First-principles data

Ag3Te (space group C2/m), neutral Te vacancy, 32-atom cell
functional: GGA-PBEsol
mean radial displacement of the defect's first coordination shell (positive outward): -0.134 Å
largest atomic shift in the host crystal: 0.190 Å

monoclinic Cd₆SSe₄Te (space group Cm), neutral S-on-Se antisite defect (SSe) (site 1 of 4), 36-atom cell
functional: r²SCAN
mean radial displacement of the defect's first coordination shell (positive outward): -0.086 Å
largest atomic shift in the host crystal: 0.095 Å